r2SCAN+rVV10 run on Ba3NSe in C2/c, monoclinic finished: partial DOS of Ba 5d states at EF per eV and Ba atom = 0.037, partial DOS of N 2p states at EF per eV and N atom = 0.006, partial DOS of Se 4p states at EF per eV and Se atom = 0.008
r²SCAN run on IrBaO3 in C2/c, monoclinic finished: partial DOS of Ba 5d states at EF per eV and Ba atom = 0.050, partial DOS of Ir 5d states at EF per eV and Ir atom = 1.15, partial DOS of O 2p states at EF per eV and O atom = 0.24
r²SCAN run on PtNiLa2 in Amm2, orthorhombic finished: partial DOS of La 5d states at EF per eV and La atom = 0.88, partial DOS of La 4f states at EF per eV and La atom = 0.088, partial DOS of Ni 3d states at EF per eV and Ni atom = 0.29, partial DOS of Pt 5d states at EF per eV and Pt atom = 0.12
r²SCAN run on IrScRa2O6 in Fm-3m, cubic finished: partial DOS of Ra 6d states at EF per eV and Ra atom = 0.043, partial DOS of Sc 3d states at EF per eV and Sc atom = 0.11, partial DOS of Ir 5d states at EF per eV and Ir atom = 1.45, partial DOS of O 2p states at EF per eV and O atom = 0.18